PET-OMat-S (machine-learned potential) run on hexagonal V3Mn3Pb2 (P-6m2) finished: G_H = 50.05 GPa, E_VRH = 127.5 GPa, second-order elastic constant C11 = 132.3 GPa, second-order elastic constant C12 = 54.27 GPa, second-order elastic constant C13 = 67.65 GPa, second-order elastic constant C33 = 234.3 GPa